When PhSH adsorbed on Si(100)-(2×1), with one OH and one H on each dimer, and every OH on the same side of the row (coverage 0.85 per nm², intact) is calculated with rev-vdW-DF2//r²SCAN+rVV10 (remark: not checked against measurements), the E_slab+ads − E_slab − E_ads,free is -0.62 eV.

When atomic chlorine on clean a-Al2O3 (0.90/nm² coverage) is calculated with r²SCAN+rVV10 (remark: not checked against measurements; one small patch, and a learned potential made the glass), the E_slab+ads − E_slab − E_ads,free is -1.81 eV and the adsorption energy E_ads, with ½ E(Cl2) as the adsorbate reference is -0.50 eV.

We ran ωB97M-V//r²SCAN+rVV10 on NO2 on the (101) face of low-cristobalite SiO2 bearing 4.9 single silanol groups per nm² (coverage 0.61 × 10¹⁴ cm⁻², molecular state) (remark: the same calculation in r2SCAN+rVV10 missed its lab check) and found that its E_slab+ads − E_slab − E_ads,free is -0.26 eV.

We ran HSE06-D3//r²SCAN+rVV10 on clean monoclinic HfO2(-111) substrate after BCl3 adsorption (coverage 0.76 × 10¹⁴ cm⁻², molecular state) (remark: not checked against measurements) and found that its E_slab+ads − E_slab − E_ads,free is -3.12 eV.

When the CH2F2 adsorption complex on clean Ru(0001) (coverage 0.99 × 10¹⁴ cm⁻², molecular state) is calculated with rev-vdW-DF2 (remark: the same calculation in r2SCAN+rVV10 missed its lab check), the E_slab+ads − E_slab − E_ads,free is -0.21 eV.

We ran ωB97M-V//r²SCAN+rVV10 on HfCl4 adsorbate on NH2/NH-terminated β-Si3N4(0001) (6.0 NH2 nm⁻², 6.0 NH nm⁻²) (coverage 0.67 × 10¹⁴ cm⁻², molecular state) (remark: not checked against measurements) and found that its E_slab+ads − E_slab − E_ads,free is -1.43 eV.